Computed values

LAK on r2SCAN geometries run on amorphous In-Ga-Zn oxide (In:Ga:Zn = 5:1:6), O atom (bonded to 1 In and 3 Zn; 3.57 Å from the defect) at an O vacancy holding two H (charge +2; as one H on metal and a hydroxyl; the missing O was bonded to 2 In and 1 Ga; nearest metals Ga at 1.7 Å, In at 2.1 Å, Zn at 3.2 Å, In at 3.3 Å and Zn at 3.4 Å) (remark: such values missed their lab check; a learned potential made the glass) finished: ¹⁷O quadrupole coupling constant (C_Q) = 1.79 MHz
HSE06 on r2SCAN geometries run on amorphous In-Ga-Zn-O (In:Ga:Zn = 2:1:1), O atom (bonded to 2 In and 1 Zn; 2.65 Å from the defect) at interstitial H (charge -1; as H on metal; nearest metals Zn at 1.7 Å, Zn at 1.7 Å, In at 2.5 Å, Ga at 3.0 Å and Zn at 3.2 Å) (remark: such values missed their lab check; a learned potential made the glass; usually not the lowest form at this charge) finished: ¹⁷O quadrupole coupling constant (C_Q) = 3.22 MHz
HSE06 on r2SCAN geometries run on amorphous In-Ga-Zn-O (In:Ga:Zn = 3:1:2), O atom (neighbours In at 2.12 Å (which has 4 O), In at 2.17 Å (5 O), Zn at 2.18 Å (4 O), In at 2.22 Å (5 O); 2.54 Å from the defect) at interstitial H (charge -1; as H on metal; nearest metals Zn at 1.8 Å, In at 1.8 Å, Ga at 2.3 Å, Zn at 2.6 Å and In at 3.5 Å) (remark: such values missed their lab check; a learned potential made the glass; usually not the lowest form at this charge) finished: ¹⁷O quadrupole coupling constant (C_Q) = -3.29 MHz, electric field gradient asymmetry parameter = 0.27
LAK on r2SCAN geometries run on amorphous In-Ga-Zn oxide (In:Ga:Zn = 2:3:1), O atom (bonded to 1 In, 1 Ga and 1 Zn at 1.83 to 2.13 Å), defect-free, quenched sample 1 (remark: such values missed their lab check; a learned potential made the glass) finished: ¹⁷O quadrupole coupling constant (C_Q) = 3.65 MHz
r2SCAN meta-GGA run on amorphous InGaZnO₄, O atom (bonded to 3 In and 1 Zn at 1.87 to 2.60 Å), defect-free, melt-quenched sample 2 (remark: such values missed their lab check; a learned potential made the glass; the sign means little, as η is near 1) finished: ¹⁷O quadrupole coupling constant (C_Q) = 1.29 MHz, electric field gradient asymmetry parameter = 0.97
r2SCAN meta-GGA run on amorphous In-Ga-Zn-O (In:Ga:Zn = 1:3:6), O atom (bonded to 1 In, 1 Ga and 1 Zn; 2.75 Å from the defect) at an O vacancy holding two H (charge +2; as one H on metal and a hydroxyl; the missing O was bonded to 1 In, 1 Ga and 2 Zn; nearest metals Ga at 1.9 Å, Zn at 2.0 Å, Zn at 2.2 Å, In at 3.1 Å and Ga at 3.5 Å) (remark: such values missed their lab check; a learned potential made the glass) finished: ¹⁷O quadrupole coupling constant (C_Q) = 4.26 MHz, electric field gradient asymmetry parameter = 0.55
HSE06 on r2SCAN geometries run on amorphous In-Zn oxide (In:Zn = 1:1), O atom (bonded to 1 In and 2 Zn; 3.84 Å from the defect) at interstitial H (charge -1; as a hydroxyl; nearest metals Zn at 2.5 Å, Zn at 2.6 Å, Zn at 2.7 Å, In at 2.8 Å and Zn at 3.0 Å) (remark: such values missed their lab check; a learned potential made the glass; it may ionize in a larger cell; metals trap two of the electrons, and in HSE06 such forms are almost never as stable as charge +1; includes a lasting rearrangement of the glass) finished: ¹⁷O quadrupole coupling constant (C_Q) = 3.49 MHz
HSE06 on r2SCAN geometries run on amorphous In-Ga-Zn-O (In:Ga:Zn = 1:3:2), O atom (bonded to 2 Ga and 1 Zn; 2.69 Å from the defect) at an O vacancy (charge +2; the missing O was bonded to 3 Ga; nearest metals Ga at 1.9 Å, Ga at 1.9 Å, Ga at 2.4 Å, Zn at 2.7 Å and Zn at 3.1 Å) (remark: such values missed their lab check; a learned potential made the glass) finished: ¹⁷O quadrupole coupling constant (C_Q) = 6.34 MHz
HSE06 on r2SCAN geometries run on amorphous In-Ga-Zn-O (In:Ga:Zn = 2:2:1), O atom (bonded to 3 In and 1 Ga at 1.84 to 2.40 Å), defect-free, melt-quenched sample 3 (remark: such values missed their lab check; a learned potential made the glass) finished: ¹⁷O quadrupole coupling constant (C_Q) = 1.11 MHz
HSE06 on r2SCAN geometries run on a-InGaO (In:Ga = 1:5), O atom (bonded to 2 In and 1 Ga; 3.62 Å from the defect) at interstitial H (charge +1; as a hydroxyl; nearest metals Ga at 2.4 Å, Ga at 2.5 Å, In at 2.7 Å, Ga at 2.8 Å and Ga at 3.0 Å) (remark: such values missed their lab check; a learned potential made the glass) finished: ¹⁷O quadrupole coupling constant (C_Q) = 6.12 MHz
r2SCAN with semicore states run on amorphous In-Ga oxide (In:Ga = 1:2), O atom (bonded to 1 In and 2 Ga at 1.83 to 2.11 Å), defect-free, quenched sample 1 (remark: such values missed their lab check; a learned potential made the glass) finished: ¹⁷O quadrupole coupling constant (C_Q) = 4.85 MHz
LAK on r2SCAN geometries run on amorphous In-Ga-Zn-O (In:Ga:Zn = 5:1:3), O atom (bonded to 2 In and 2 Zn; 3.35 Å from the defect) at an O vacancy (charge 0; the missing O was bonded to 2 In and 2 Zn; nearest metals Zn at 1.7 Å, Zn at 1.8 Å, In at 2.4 Å, In at 2.7 Å and Zn at 2.7 Å) (remark: such values missed their lab check; a learned potential made the glass) finished: ¹⁷O quadrupole coupling constant (C_Q) = -2.42 MHz
r2SCAN meta-GGA run on a-GaZnO (Ga:Zn = 1:1), O atom (bonded to 1 Ga and 3 Zn; 3.50 Å from the defect) at an O vacancy (charge 0; the missing O was bonded to 2 Ga and 2 Zn; nearest metals Zn at 1.7 Å, Ga at 1.8 Å, Ga at 1.8 Å, Zn at 2.6 Å and Zn at 3.1 Å) (remark: such values missed their lab check; a learned potential made the glass) finished: ¹⁷O quadrupole coupling constant (C_Q) = 2.12 MHz, electric field gradient asymmetry parameter = 0.09
HSE06 on r2SCAN geometries run on amorphous In-Ga-Zn-O (In:Ga:Zn = 2:1:2), O atom (bonded to 2 In, 1 Ga and 1 Zn; to 1 In, 1 Ga and 1 Zn without the defect; 2.69 Å from the defect) at an O vacancy holding two H (charge 0; as two H on metals; the missing O was bonded to 1 In, 1 Ga and 2 Zn; nearest metals Zn at 2.0 Å, Zn at 2.0 Å, Ga at 2.5 Å, In at 2.8 Å and Zn at 3.1 Å) (remark: such values missed their lab check; a learned potential made the glass; includes a lasting rearrangement of the glass) finished: ¹⁷O quadrupole coupling constant (C_Q) = -3.73 MHz
r2SCAN meta-GGA run on amorphous In-Ga-Zn-O (In:Ga:Zn = 2:1:3), O atom (neighbours In at 2.00 Å (which has 6 O), In at 2.10 Å (6 O), In at 2.10 Å (5 O); 3.4 Å from the defect) at an O vacancy (charge 0; the missing O was bonded to 2 In and 2 Zn; nearest metals Zn at 1.6 Å, In at 1.7 Å, In at 2.4 Å, Zn at 2.4 Å and Zn at 3.7 Å) (remark: such values missed their lab check; a learned potential made the glass) finished: ¹⁷O quadrupole coupling constant (C_Q) = 5.03 MHz, electric field gradient asymmetry parameter = 0.35
HSE06 on r2SCAN geometries run on amorphous In₂O₃, O atom (bonded to 3 In; 3.82 Å from the defect) at interstitial H (charge -1; as a hydroxyl; nearest metals In at 2.6 Å, In at 2.7 Å, In at 3.0 Å, In at 3.1 Å and In at 3.2 Å) (remark: such values missed their lab check; a learned potential made the glass; it may ionize in a larger cell; metals trap two of the electrons, and in HSE06 such forms are almost never as stable as charge +1; includes a lasting rearrangement of the glass) finished: ¹⁷O quadrupole coupling constant (C_Q) = 5.25 MHz
r2SCAN meta-GGA run on amorphous In-Ga-Zn oxide (In:Ga:Zn = 10:1:1), O atom (bonded to 3 In; 3.90 Å from the defect) at interstitial H (charge -1; as a hydroxyl; nearest metals In at 2.5 Å, In at 2.8 Å, In at 2.8 Å, Ga at 2.8 Å and Zn at 2.9 Å) (remark: such values missed their lab check; a learned potential made the glass; it may ionize in a larger cell; metals trap two of the electrons, and in HSE06 such forms are almost never as stable as charge +1; includes a lasting rearrangement of the glass) finished: ¹⁷O quadrupole coupling constant (C_Q) = 4.58 MHz, electric field gradient asymmetry parameter = 0.15
HSE06 on r2SCAN geometries run on amorphous Ga₂O₃, O atom (bonded to 3 Ga at 1.87 to 2.00 Å), defect-free, melt-quenched sample 1 (remark: such values missed their lab check; a learned potential made the glass) finished: ¹⁷O quadrupole coupling constant (C_Q) = 4.71 MHz
r2SCAN meta-GGA run on a-InZnO (In:Zn = 1:2), O atom (bonded to 1 In and 2 Zn; to 2 In and 2 Zn without the defect; 2.78 Å from the defect) at an O vacancy (charge +2; the missing O was bonded to 3 In and 2 Zn; nearest metals Zn at 2.2 Å, In at 2.4 Å, In at 2.4 Å, Zn at 2.4 Å and In at 2.6 Å) (remark: such values missed their lab check; a learned potential made the glass) finished: ¹⁷O quadrupole coupling constant (C_Q) = -2.51 MHz, electric field gradient asymmetry parameter = 0.82
r2SCAN meta-GGA run on a-InZnO (In:Zn = 1:3), O atom (bonded to 1 In and 4 Zn; 3.57 Å from the defect) at an O vacancy (charge 0; the missing O was bonded to 2 In and 2 Zn; nearest metals Zn at 1.6 Å, Zn at 1.8 Å, In at 1.9 Å, In at 2.8 Å and Zn at 2.9 Å) (remark: such values missed their lab check; a learned potential made the glass) finished: ¹⁷O quadrupole coupling constant (C_Q) = -1.29 MHz, electric field gradient asymmetry parameter = 0.35
r2SCAN meta-GGA run on amorphous In-Ga-Zn-O (In:Ga:Zn = 4:1:1), O atom (bonded to 4 In; 2.74 Å from the defect) at an O vacancy holding two H (charge +2; as one H on metal and a hydroxyl; the missing O was bonded to 4 In; nearest metals In at 2.1 Å, In at 2.2 Å, In at 2.3 Å, In at 2.7 Å and In at 3.6 Å) (remark: such values missed their lab check; a learned potential made the glass; includes a lasting rearrangement of the glass) finished: ¹⁷O quadrupole coupling constant (C_Q) = -1.31 MHz, electric field gradient asymmetry parameter = 0.45
r2SCAN meta-GGA run on amorphous In-Ga oxide (In:Ga = 2:1), O atom (bonded to 2 In and 1 Ga; to 3 In and 1 Ga without the defect; 1.66 Å from the defect) at an O vacancy (charge +2; the missing O was bonded to 2 In and 1 Ga; nearest metals Ga at 1.8 Å, In at 2.5 Å, In at 2.6 Å, In at 2.9 Å and In at 3.4 Å) (remark: such values missed their lab check; a learned potential made the glass; includes a lasting rearrangement of the glass; the sign means little, as η is near 1) finished: ¹⁷O quadrupole coupling constant (C_Q) = -4.11 MHz, electric field gradient asymmetry parameter = 0.93
LAK on r2SCAN geometries run on amorphous In-Ga-Zn-O (In:Ga:Zn = 1:1:2), O atom (bonded to 1 Ga and 2 Zn; 3.29 Å from the defect) at an O vacancy holding one H (charge +1; as H on metal; the missing O was bonded to 2 In and 2 Zn; nearest metals In at 1.9 Å, Zn at 2.5 Å, In at 2.6 Å, Zn at 3.0 Å and Zn at 3.4 Å) (remark: such values missed their lab check; a learned potential made the glass) finished: ¹⁷O quadrupole coupling constant (C_Q) = 4.27 MHz
r2SCAN meta-GGA run on amorphous In-Ga-Zn-O (In:Ga:Zn = 1:2:1), O atom (bonded to 2 Ga and 1 Zn at 1.87 to 2.03 Å), defect-free, melt-quenched sample 3 (remark: such values missed their lab check; a learned potential made the glass) finished: ¹⁷O quadrupole coupling constant (C_Q) = 4.71 MHz, electric field gradient asymmetry parameter = 0.43
LAK on r2SCAN geometries run on amorphous In-Ga-Zn-O (In:Ga:Zn = 3:1:1), O atom (bonded to 3 In; 3.03 Å from the defect) at an O vacancy holding two H (charge +2; as one H on metal and a hydroxyl; the missing O was bonded to 3 In; nearest metals In at 1.8 Å, In at 2.5 Å, In at 2.7 Å, Zn at 3.3 Å and In at 3.5 Å) (remark: such values missed their lab check; a learned potential made the glass) finished: ¹⁷O quadrupole coupling constant (C_Q) = 4.42 MHz
LAK on r2SCAN geometries run on amorphous In-Ga-Zn-O (In:Ga:Zn = 4:2:3), O atom (bonded to 1 In and 3 Zn; 2.56 Å from the defect) at an O vacancy holding two H (charge 0; as two H on metals; the missing O was bonded to 3 In; nearest metals In at 1.9 Å, In at 2.2 Å, In at 2.3 Å, Zn at 2.9 Å and Zn at 3.2 Å) (remark: such values missed their lab check; a learned potential made the glass) finished: ¹⁷O quadrupole coupling constant (C_Q) = -2.21 MHz
r2SCAN meta-GGA run on amorphous In-Ga-Zn-O (In:Ga:Zn = 1:1:4), O atom (bonded to 2 Ga and 1 Zn; 2.90 Å from the defect) at an O vacancy holding one H (charge -1; as H on metal; the missing O was bonded to 1 In and 3 Zn; nearest metals Zn at 1.6 Å, Zn at 1.8 Å, In at 2.0 Å, Zn at 2.1 Å and Zn at 3.5 Å) (remark: such values missed their lab check; a learned potential made the glass; it may ionize in a larger cell; metals trap two of the electrons, and in HSE06 such forms are almost never as stable as charge +1) finished: ¹⁷O quadrupole coupling constant (C_Q) = 3.69 MHz, electric field gradient asymmetry parameter = 0.44
LAK on r2SCAN geometries run on amorphous In-Ga oxide (In:Ga = 3:1), O atom (bonded to 2 In and 1 Ga at 1.84 to 2.38 Å), defect-free, quenched sample 1 (remark: such values missed their lab check; a learned potential made the glass) finished: ¹⁷O quadrupole coupling constant (C_Q) = 4.85 MHz
r2SCAN meta-GGA run on a-InZnO (In:Zn = 2:1), O atom (bonded to 3 In and 1 Zn; 2.89 Å from the defect) at an O vacancy holding one H (charge -1; as H on metal; the missing O was bonded to 3 In; nearest metals In at 1.5 Å, In at 2.1 Å, In at 2.4 Å, Zn at 2.4 Å and In at 3.6 Å) (remark: such values missed their lab check; a learned potential made the glass; it may ionize in a larger cell; metals trap two of the electrons, and in HSE06 such forms are almost never as stable as charge +1; includes a lasting rearrangement of the glass) finished: ¹⁷O quadrupole coupling constant (C_Q) = 2.86 MHz, electric field gradient asymmetry parameter = 0.36